{"compound": "SiO2(101) (α-cristobalite, single SiOH: 4.9 nm⁻²)", "system": "surface O atom (bonded to Si, and to Hf of the adsorbate; 0.4 Å below the adsorbate-free surface's top heavy atom) beside the adsorbed product of the step Hf-O-H* + GaMe3 → Hf-O-GaMe2* + CH4 (earlier: HfCl4 binds at O-H and loses Cl as HCl, then H2O replaces the grafted group's Cl with OH, releasing HCl (three times)), coverage 0.61 per nm²", "method": "HSE06 ΔSCF on r2SCAN+rVV10 geometries", "remark": "its lab check passed, but had no case like this; the product may have lower forms", "oxygen 1s ionisation energy referred to the adsorbate-free surface's vacuum level after calibration against a single measured line [eV]": 537.17, "binding energy offset of the oxygen 1s photoemission peak from the substrate's own peak [eV]": -0.78}